Calculated properties

Compound, System, Theory, "Nearest-neighbour distance d_NN of Ir (neighbour: Se), charge +2 [Å]", Displacement of Ir from the lattice site in charge state +2 [Å], "Nearest-neighbour distance d_NN of Ir (neighbour: Se), charge 0 [Å]", Displacement of Ir from the lattice site in charge state 0 [Å], "Nearest-neighbour distance d_NN of Ir (neighbour: Se), charge -1 [Å]", Displacement of Ir from the lattice site in charge state -1 [Å]
zinc-blende ZnSe, Ir on the Zn site, r2SCAN, 2.41, 0.04, 2.50, 0.03, 2.44, 0.35